Q: What does DFT-PBE give for ZrTiSe3S (Amm2)?
A: The electronic density of states near the Fermi level (within about 0.4 eV) is 0.244 states/eV per atom.

Q: What does DFT-PBEsol give for LiZn (Cmmm)?
A: The electronic density of states near the Fermi level (within about 0.4 eV) is 0.304 states/eV per atom, the direction-averaged Drude plasma frequency is 7.284 eV and the direction-averaged resistivity scaling figure of merit (ρ0λ) is 9.389 10⁻¹⁶ Ω m².

Q: What does DFT-r2SCAN give for Ga replacing Si (GaSi) in hexagonal LaRu3Si2 (lanthanum ruthenium silicide) (P6/mmm, no. 191) (16.7% Ga doping)?
A: The electronic density of states near the Fermi level (within about 0.4 eV) is 0.742 states/eV per atom.

Q: What does DFT-r2SCAN give for monoclinic Os4Cs2O11N (C2, no. 5) (middle impurity pair)?
A: The electronic density of states near the Fermi level (within about 0.4 eV) is 0.488 states/eV per atom and the binding energy Eb of the defect pair (negative for attraction) is 0.058 eV.

Task: estimate the DFT-PBEsol result for monoclinic NbTaZr2Hf2N6 (C2, no. 5).
Answer: electronic density of states near the Fermi level (within about 0.4 eV) 0.335 states/eV per atom and mixing energy relative to HfZrNbN3 and HfZrTaN3 in the Imm2 structure -2.489 meV per atom

Task: estimate the DFT-PBEsol result for rhombohedral Au2S3I (R-3m, no. 166).
Answer: electronic density of states near the Fermi level (within about 0.4 eV) 0.568 states/eV per atom

Q: What does AM05 give for Li substituting for Cu in θ-Al2Cu (I4/mcm) (1 in 8)?
A: The electronic density of states near the Fermi level (within about 0.4 eV) is 0.340 states/eV per atom.

Q: What does DFT-r2SCAN give for orthorhombic VTi3Si2Ge2 (Pmmm, no. 47) (ε_biaxial = -1.6%, strain plane (001) in the ordered-cell basis)?
A: The electronic density of states near the Fermi level (within about 0.4 eV) is 0.593 states/eV per atom.